ScPtAuCu (space group Pmmm) was studied in r²SCAN, where its near-Fermi-level density of states (DOS, window half-width ≈ 0.2 eV) equals 0.569 states/eV per atom and its avg. Fermi velocity v_F equals 4.354 10⁵ m/s.

C₁₆H₁₀HgN₄O₂ (space group P1̄) was studied in LDA, where its m_e* equals 1.07 m_0.

ordered Sn₀.₂₅Ge₀.₇₅P (space group C2/m) was studied in rev-vdW-DF2, where its heat of formation equals 0.0 eV/atom.

Within B3LYP, Mg₂SnCdSe₄ (space group C2/m) (+1.5% (010) biaxial strain, out-of-plane dimension fixed) is found to have a theoretical minimum direct band gap of 2.496 eV.

AsN₂F₅ (space group Immm) was studied in LDA (remark: doubtful: it includes the strain energy of another functional's geometry), where its heat of formation equals -1.6 eV/atom.

Within SevenNet-l3i5 (machine-learned potential), InPd₆Te (space group P4/mmm) (uniaxial strain ∥ [110]: +2%) is found to have an average volume per atom of 17 Å3/atom.

Within r2SCANh, Na3BiAs6Se12 (space group P-3) is found to have a theoretical electronic band gap of 2.0 eV.

MgCd2HgTe4 (space group P3m1) (P3m1 order with 30% unlike pairs) was studied in BEEF-vdW, where its heat of formation equals -0.5 eV/atom.

YCu₄Ga (space group Cmmm) was studied in HSE06, where its near-Fermi-level density of states (DOS, window half-width ≈ 0.2 eV) equals 0.309 states/eV per atom.

Within r²SCAN, TiTaNiCu₂ (space group P4/nmm) is found to have an average volume per atom of 14 Å3/atom.

Within LDA, TiMnIrSn (space group F-43m) (remark: doubtful: the gap is so narrow that the bands may be crossed or inverted) is found to have a theoretical minimum direct band gap of 0.160 eV.

Within r2SCAN+rVV10, Sn₂HfF₈ (space group C2/m) (remark: doubtful: it includes the strain energy of another functional's geometry) is found to have a heat of formation of -3.2 eV/atom.

Within WC, TaCoSi (space group F4̄3m) (remark: doubtful) is found to have a direction-averaged hole mass m_h (harmonic mean) of 0.648 m_0.

zirconium digermanide (space group P6₂22) was studied in HSE06, where its near-Fermi-level density of states (DOS, window half-width ≈ 0.2 eV) equals 0.292 states/eV per atom.

Within PBEsol, PuRhGa (space group P6̄2m) (remark: not the ground state) is found to have an average volume per atom of 18 Å3/atom.

Within r²SCAN, Zr3CuN (space group Cmcm) is found to have a lowest zone-centre optic mode frequency (negative when imaginary) of 90.93 cm^-1.

Within HSE06, BaMoSe3 (space group P63/mmc) (remark: doubtful: it includes the strain energy of another functional's geometry) is found to have a heat of formation of -1.2 eV/atom.

MgIn₂SiSe₆ (space group R3̄) was studied in SevenNet-l3i5 (machine-learned potential), where its K_0 equals 46 GPa.

Within rMS-RPBEl, W₅Mo (space group P4/mmm) is found to have a near-Fermi-level density of states (DOS, window half-width ≈ 0.2 eV) of 0.477 states/eV per atom.

Within PBEsol+U, MnH₁₂TeO₉ (space group R3) (at 3 gigapascals) is found to have a m_e* of 1.68 m_0.

Within PBEsol+D3(BJ), C12H8AgN5O3 (space group C2) is found to have a direction-averaged hole mass m_h (harmonic mean) of 3.528 m_0.

Within HSE06, lithium tetraselenophosphate (space group Pmn2₁) (remark: doubtful) is found to have a m_e* of 0.65 m_0.

Sc₅Ge₃ (space group P6₃/mcm) (uniaxial strain ∥ [11̄00]: +2.4%) was studied in HISS, where its theoretical electronic band gap equals 0.0 eV.

Within r²SCAN, Sc4CoCu3 (space group P4/mmm) (remark: doubtful) is found to have a magnetic moment per atom of 0.1 Bohr magnetons per atom.